{"compound": "Hf2VS4Se2", "space_group": "P3m1", "method": "HSE06+D3(BJ)", "highest spin magnetic moment among all atomic sites [μ_B]": 1.303}
{"compound": "triclinic Ca2AlCrF10", "space_group": "P-1", "system": "under 6 GPa pressure", "method": "DFT-r2SCAN", "highest spin magnetic moment among all atomic sites [μ_B]": 2.843}
{"compound": "Li2MnBr5", "space_group": "Cm", "method": "DFT-HSE06", "highest spin magnetic moment among all atomic sites [μ_B]": 3.965}
{"compound": "tetragonal AmO2", "space_group": "I4_1/amd", "method": "DFT-HSE06", "highest spin magnetic moment among all atomic sites [μ_B]": 5.202}